formula & method & remark & segregation energy from its most stable site in bulk Cu (negative if bound) [eV] \\
\hline
Al diffusion along the Σ11 (113)[1-10] symmetric tilt grain boundary in fcc Cu & r2SCAN meta-GGA & this method missed its lab check & -0.09 \\